First-principles data

MgZn3STe3 (Pmm2) | r²SCAN | highest zone-center phonon frequency of the computed cell 326.1 cm-1 | Mg4STe3–Zn4STe3 mixing energy (Pmm2 endmembers as reference) -19.22 meV/atom